Computed values

In the lab, Ni3Al (Pm-3m) shows a = 3.57 Å (γ') and a density of 7.5 g/cm³. gamma′-Ni3Al in Pm-3m was studied in r²SCAN, where its a equals 3.526 angstrom, its ρ equals 7.691 g/cm3 and its mean nearest-neighbor separation equals 2.493 angstrom.

RuAl2 in I4/mmm was studied in AM05+SOC (remark: without LO-TO splitting), where its top zone-centre optical mode equals 453 cm⁻¹.

α-NaFeO2-type SrHfN2 (-1% (0001) biaxial strain) was studied in CHGNet 0.3.0 (machine-learned potential), where its V/N equals 14 A^3/atom.

Experiment gives Ge1 O8 Y4 (phase not stated) a refractive index of 1.887. Ge1 O8 Y4 in C2/m was studied in r²SCAN, where its lowest zone-centre optic mode frequency (negative when imaginary) equals -222.8 cm⁻¹, its average high-frequency dielectric constant equals 3.811 and its static refractive index n(0) averaged over directions equals 1.952.

Ti2ZrAl5 in I4/mmm was studied in EAM (force field), where its lowest zone-centre optic mode frequency (negative when imaginary) equals 67.67 cm⁻¹.

Within SevenNet-l3i5 (machine-learned potential), Na6 O1 Te2 in P-3m1 (remark: without LO-TO splitting) is found to have a top zone-centre optical mode of 370 cm⁻¹.

Within PET-OMat-S (machine-learned potential), Cd5MgSe4Te2 in P3m1 is found to have an orientation-averaged phonon thermal conductivity at room temperature of 2.720 W m⁻¹ K⁻¹, an in-plane (⊥ c) lattice thermal conductivity at room temperature of 2.984 W m⁻¹ K⁻¹, a κ_L along the c axis at room temperature of 2.191 W m⁻¹ K⁻¹ and a mean κ_lat of the monoisotopic crystal at room temperature of 2.764 W m⁻¹ K⁻¹.

Within GGA-PBEsol, Cl1 Cs1 F6 in R-3 is found to have a lowest zone-centre optic mode frequency (negative when imaginary) of 36.58 cm⁻¹.

Within r²SCANh+SOC, cubic cadmium peroxide in Pa-3 is found to have a calculated bandgap energy of 2.8 eV.

Within HISS, CuSiSO2 in Pmc21 is found to have a largest atomic spin magnetic moment of 0.564 Bohr magnetons.

Al1 C2 Ga3 O2 in Fmm2 was studied in SevenNet-l3i5 (machine-learned potential), where its polycrystalline shear wave velocity equals 3.618 km/s and its elastic Debye temperature θ_D equals 521.3 K.

MgHgBeS3 in Imm2 (-1.5% biaxial strain in the (001) plane) was studied in HSE, where its lowest zone-centre optic mode frequency (negative when imaginary) equals 40.03 cm⁻¹.

Within GGA-PBEsol, O5 Y2 Zr1 in Cmcm (remark: without LO-TO splitting) is found to have a top zone-centre optical mode of 687 cm⁻¹.

Ca1 La1 in P4/nmm was studied in GGA-PBEsol, where its V/N equals 37 A^3/atom.

Within r²SCAN+D3(BJ), TiSTe in P-6m2 (at 4.5 GPa) is found to have a D(E) averaged from about 0.2 eV below to about 0.2 eV above E_F of 0.685 states/eV per atom, a near-E_F spin polarization of 28.19 % and a largest atomic spin magnetic moment of 0.152 Bohr magnetons.

Cu2 La1 Nb1 Ta1 in I-4m2 was studied in PET-OMAD-S (machine-learned potential), where its formation energy per atom equals 0.2 eV/atom.

Within SevenNet-0 (machine-learned potential), Ga2 Ge1 Ni3 in P-3m1 (remark: without LO-TO splitting) is found to have a top zone-centre optical mode of 211 cm⁻¹.

F2 O3 Te2 in P-1 was studied in PET-MAD-S 1.6+D3(BJ) (machine-learned potential), where its V/N equals 14 A^3/atom.

Within DFT-LDA, Br2 H1 Lu1 in P63/mmc is found to have a hole conductivity effective mass (directional harmonic mean) of 1.176 m_e.

FrInO2 in I-42d (+2% uniaxial strain along [100]) was studied in HSE, where its calculated smallest direct gap equals 3.028 eV.

Ag2 Pt5 in I4/mmm was studied in PET-MAD-S 1.6 (machine-learned potential), where its B_0 equals 166 GPa.

Mg2 S3 Se1 Zn2 in Pm (uniaxial [010] strain of +1.6%, laterally clamped) was studied in r²SCAN-L, where its elastic strain energy equals 1.527 meV atom⁻¹ and its uniaxial stress σ (positive in tension) equals 1.556 GPa.

Within GGA-PBEsol, Cu4 In1 Lu1 in F-43m is found to have a V/N of 15 A^3/atom.

NaAgLiSb in P63mc was studied in GGA-PBEsol, where its G_Hill equals 17.50 GPa, its Hill Young's modulus E_H equals 45.62 GPa, its highest Gamma-point phonon wavenumber of the calculated cell equals 334.2 cm⁻¹, its polycrystalline Poisson's ratio ν (Hill average) equals 0.304, its longitudinal sound velocity v_l (polycrystalline) equals 3.504 km/s and its polycrystalline shear wave velocity equals 1.860 km/s.